Compound	System	Method	Remark	E$_{pot}$ − E$_{pot}$(slab at rest, projectile at ∞) [eV]
α-cristobalite SiO2(101) with 4.9 OCH3 per nm²	one impact of a neutral 50 eV Ar atom, incident along the normal, on a line that passes 2.00 Å from H 1.9 Å above the top and 1.51 Å from H 0.6 Å above the top, slab at 0 K, at the moment of the greatest force on the projectile	RPBE on r²SCAN geometries	not checked against measurements; one trajectory, not a mean	28.02